At the optPBE-vdW level, Na2Pd3O4 [Immm] (+2% [001] uniaxial strain, lateral dimensions fixed) shows an energy relative to the unstrained structure of 1.487 meV per atom and a σ (uniaxial, tension positive) of 2.144 GPa. According to PET-OMat-S+D3(BJ) (machine-learned potential), InGaSSe [R3m] ((0001)-plane biaxial strain: -1%) has an energy relative to the unstrained structure of 1.503 meV per atom and a mean biaxial stress (tension positive) of -1.007 GPa.